DFT results

compound  case  theory  remark  result
reaction Ir(C2H4)2(Cp)* + O* → Ir(cyclo[CCHCHCHCH])(C2H4)2* + OH* on Ir(211)  -  RPBE//rev-vdW-DF2  -  energy barrier measured from the isolated adsorbed reactants 0.70 eV
the reaction TiF4* + H* → TiF3* + HF* on Al-terminated γ-TiAl(110)  -  r2SCAN+rVV10//rev-vdW-DF2  the same calculation in rev-vdW-DF2 missed its lab check; the slab's lower magnetic state isn't used; the top lies below the separated reactants or products  energy barrier measured from the isolated adsorbed reactants 2.86 eV
the reaction C6H6* + O* → cyclo[CCHCHCHCHCH]* + OH* on Ru(0001)  -  r2SCAN+rVV10//rev-vdW-DF2  the same calculation in rev-vdW-DF2 missed its lab check  energy barrier measured from the isolated adsorbed reactants 1.99 eV
the reaction Rh(Me-amd)* + O* → Rh(CH3NC(CH3)NCH2)* + OH* on Rh(111)  Me-amd: N,N'-dimethylacetamidinate  r2SCAN+rVV10//rev-vdW-DF2  the same calculation in rev-vdW-DF2 missed its lab check; the slab's lower magnetic state isn't used  energy barrier measured from the isolated adsorbed reactants 1.06 eV
BH₃* + F* → BH₂* + HF* on Mo(110) predosed to 7.1 F per nm²  1.12 nm² cell  rev-vdW-DF2  this method missed its lab check on clean surfaces' barriers; the layer rearranges into a higher form than its reference, and a lower one may exist  energy barrier measured from the isolated adsorbed reactants 1.46 eV; transition-state energy relative to that on the clean surface, both referenced to the gas phase 0.63 eV
surface reaction Cu(acac)2(ads) + O(ads) → Cu(CH₃C(O)CHC(CH₂)O)(acac)(ads) + OH(ads) on Cu(111)  acac: acetylacetonate  optB88-vdW//rev-vdW-DF2  the same calculation in rev-vdW-DF2 missed its lab check; the barrier may be too low, as DFT didn't follow the whole path; a lower minimum lies just before the saddle  energy barrier measured from the isolated adsorbed reactants 0.46 eV